Computed values

According to DFT-PBEsol, NaMgBN2 (No. 119) (uniaxial strain ε = -1.5% along [001]) has an E_strain of 0.736 meV/atom and a uniaxial stress (tension positive) of -1.038 GPa.